Computed values

We ran DFT (r2SCAN) on tetragonal ScGa2Si (P4/mmm) and found that its states at the Fermi level per eV per atom of its element (Sc 3d) is 0.40, its states at the Fermi level per eV per atom of its element (Ga 4s) is 0.073, its states at the Fermi level per eV per atom of its element (Ga 4p) is 0.22 and its states at the Fermi level per eV per atom of its element (Si 3p) is 0.22.